Calculated properties

* rhombohedral Ba3Nb2O8(01-12)/cubic BaSnO3(110) heterojunction: r²SCAN+rVV10 with HSE06 band edges VBO (Ba3Nb2O8 relative to BaSnO3) 0.108 eV, CBO (Ba3Nb2O8 relative to BaSnO3) 3.71 eV
* I4/mmm Rb2CaH4(001) on F-43m InP(110): r²SCAN+rVV10 with HSE06 band edges VBO (Rb2CaH4 relative to InP) -0.679 eV, CBO (Rb2CaH4 relative to InP) 2.37 eV
* P-4m2 AlInAs2(001) [zincblende (100)] on Fm-3m CrN(100): r²SCAN+rVV10 with HSE06 band edges VBO (AlInAs2 relative to CrN) 0.341 eV, CBO (AlInAs2 relative to CrN) 0.121 eV
* cubic AgBr(110)/monoclinic Ga2O3(100) heterojunction: r²SCAN+rVV10 with HSE06 band edges VBO (AgBr relative to Ga2O3) 2.36 eV, CBO (AgBr relative to Ga2O3) 0.139 eV
* trigonal Ge2Sb2Te5(0001)/rhombohedral MgAl2Se4(0001) heterojunction: r²SCAN+rVV10 with HSE06 band edges VBO (Ge2Sb2Te5 relative to MgAl2Se4) 0.619 eV, CBO (Ge2Sb2Te5 relative to MgAl2Se4) -1.01 eV
* tetragonal AgAlTe2(110)/tetragonal PbTiO3(210) heterojunction: r²SCAN+rVV10 with HSE06 band edges VBO (AgAlTe2 relative to PbTiO3) 1.55 eV, CBO (AgAlTe2 relative to PbTiO3) 0.659 eV
* monoclinic TiS3(001)/cubic KI(100) heterojunction: r²SCAN+rVV10 with HSE06 band edges VBO (TiS3 relative to KI) 0.258 eV, CBO (TiS3 relative to KI) -3.37 eV
* monoclinic AlNbO4(001)/tetragonal InGaAs2(001) [zincblende (100)] heterojunction: r²SCAN+rVV10 with HSE06 band edges VBO (AlNbO4 relative to InGaAs2) -4.54 eV, CBO (AlNbO4 relative to InGaAs2) 0.0127 eV
* rhombohedral MoS2(0001)/hexagonal MoTe2(0001) heterojunction, coincidence cell 2: r²SCAN+rVV10 with HSE06 band edges VBO (MoS2 relative to MoTe2) -0.389 eV, CBO (MoS2 relative to MoTe2) -0.187 eV [expt.: the interface of MoTe2 with MoS2: valence band offset = 0.9 eV (in size, atomically thin van der Waals heterostructure, XPS and UV-Vis absorption), conduction band offset = 0.46 eV (in size, atomically thin van der Waals heterostructure, XPS and UV-Vis absorption)]
* cubic Rb2Te(111)/hexagonal WSe2(0001) heterojunction, coincidence cell 2: r²SCAN+rVV10 with HSE06 band edges VBO (Rb2Te relative to WSe2) 0.780 eV, CBO (Rb2Te relative to WSe2) 1.89 eV
* hexagonal CaIn2P2(0001)/cubic InP(111)B heterojunction, coincidence cell 2: r²SCAN+rVV10 with HSE06 band edges VBO (CaIn2P2 relative to InP) 0.590 eV, CBO (CaIn2P2 relative to InP) 0.349 eV
* tetragonal SnO(001)/hexagonal InN(11-20) heterojunction: r²SCAN+rVV10 with HSE06 band edges VBO (SnO relative to InN) 1.11 eV, CBO (SnO relative to InN) 0.667 eV